Simulation summary

HSE06 ΔSCF on r2SCAN+rVV10 geometries run on α-quartz SiO2(0001) surface at a geminal hydroxyl coverage of 9.7 nm⁻², C atom (bonded to 3 H and Al; one of 2 alike) of intact adsorbed AlMe2Cl, surface coverage 0.70 nm⁻² (remark: its lab check passed, but had no case like this) finished: core-level C 1s binding energy (from the vacuum level of the adsorbate-free surface, calibrated to one measured line) = 288.56 eV